DFT results

Calculations on silver perrhenate (space group I41cd) with r2SCAN yield an isotropic shear modulus μ (Hill approximation) of 8.78 GPa, a Young's modulus (Voigt–Reuss–Hill average) of 23.99 GPa, an elastic constant C11 of 38.93 GPa, an elastic constant C12 of 15.87 GPa and an elastic constant C13 of 29.54 GPa. Calculations on Fe2Rh5Pt (space group I4/mmm) (+1.5% biaxial strain in the (001) plane) with PET-OMat-S (machine-learned potential) yield a strain energy Es of 4.784 meV/atom and an avg. in-plane stress (+ = tension) of 3.695 GPa. With r2SCAN+rVV10, we obtain for NiNb3W2 (space group Pmmm) (lattice parameters set to W2Mo3Ni values) a density of states N(E) averaged over approximately EF ± 0.2 eV of 0.821 states/eV per atom. With r2SCAN+rVV10, we obtain for PtSeBr (space group C2/m) an average of the 4 shortest interatomic distances from the Pt site of 2.447 Å. With HSE06, we obtain for indium disilicate (space group C2/m) (-1.6% strain applied along the [001] axis) a computed minimum direct band gap of 4.803 eV, a strain energy Es of 1.654 meV/atom and a uniaxial stress (tension positive) of -2.511 GPa. With r2SCAN+D3(BJ)-ATM, we obtain for C6H4BClF3PO2 (space group C2/c) (remark: without LO-TO splitting) a highest phonon wavenumber at q = 0 (without LO–TO splitting) of 3588 1/cm. With HSE06, we obtain for Mg2Sc6O (space group Fm-3m) (-1.5% biaxial strain in the (110) plane) a density of states N(E) averaged over approximately EF ± 0.2 eV of 0.692 states/eV per atom, a strain energy Es of 4.521 meV/atom and an avg. in-plane stress (+ = tension) of -2.404 GPa. Calculations on SnGeSi4 (space group P-3m1) with SevenNet-l3i5 (machine-learned potential) yield a wavenumber of the lowest-lying optical phonon at the Brillouin zone centre (negative if imaginary) of 37.22 1/cm.